Computed values

Crystal & System & Theory & Remark & Result \\
\hline
α-quartz SiO2 & complex of an oxygen vacancy and interstitial hydrogen, net spin 1 μB at charge 0 and 0 μB at charge -1, in a metastable form at charge 0 & r2SCAN & one charge is never the lowest (negative U); such values missed their lab check & Franck–Condon relaxation energy in charge state 0 after a vertical transition from charge state -1 2.09 eV; Franck–Condon relaxation energy in charge state -1 after a vertical transition from charge state 0 2.59 eV \\
clean p(2×2)-reconstructed Si0.5Ge0.5(100) surface with asymmetric dimers & surface Si atom (bonded to 2 Si and Ge, and to N of the adsorbate; 0.6 Å below the adsorbate-free surface's top heavy atom) beside intact adsorbed HNMe2, coverage 0.82 per nm² & r²SCAN on r²SCAN+rVV10 geometries & one random arrangement of the alloy & atoms-in-molecules (AIM) charge on Si in the ground state 0.32 e; final-state Bader charge of Si, including the core-hole charge -0.43 e \\